DFT results

With DFT-r2SCAN, we obtain for tetragonal MgTaAu2 (I4/mmm, #139) (using the MgTaIr2 cell parameters) a (ρλ)_ab of 9.468 10⁻¹⁶ Ω m² and a (ρλ)_c of 14.45 10⁻¹⁶ Ω m².
Calculations on KLiTlTaSe4 (I222) with DFT-HSE06 (remark: without LO-TO splitting) yield a highest optical phonon frequency at Γ of 288 cm⁻¹.